Simulation summary

LAK on r2SCAN geometries predicts that an O atom (bonded to 2 In and 2 Zn at 1.97 to 2.18 Å) in amorphous In-Ga-Zn oxide (In:Ga:Zn = 2:1:2) (defect-free, quenched sample 4) (remark: such values missed their lab check; a learned potential made the glass) has a nuclear quadrupole coupling constant C_Q of ¹⁷O of -1.70 MHz.

LAK on r2SCAN geometries gives an O atom (bonded to 3 In; 2.59 Å from the defect) at an O vacancy (charge +2; the missing O was bonded to 2 In and 2 Zn; nearest metals In at 2.0 Å, Zn at 2.3 Å, Zn at 2.3 Å, In at 3.0 Å and Zn at 3.4 Å) in In-Ga-Zn oxide (amorphous, 3:1:1 metal atomic ratio) (remark: such values missed their lab check; a learned potential made the glass; includes a lasting rearrangement of the glass) a nuclear quadrupole coupling constant C_Q of ¹⁷O of 2.81 MHz.